Calculated properties

Compound	Space group	Theory	Volume of the MLFF-optimized structure without DFT optimization [Å³/atom]	E_f (MLIP energy and geometry, not DFT-relaxed) [eV atom⁻¹]	MLP-predicted formation energy with respect to competing phases for a structure relaxed by the MLP only, without DFT [meV atom⁻¹]
Co3H3SiO8	P2/m, #10	a learned potential, on a structure that the potential relaxed and DFT didn't	6.94	-1.573	89
LiLaNbO4	P-1, #2	a learned potential, on a structure that the potential relaxed and DFT didn't	12.89	-3.050	111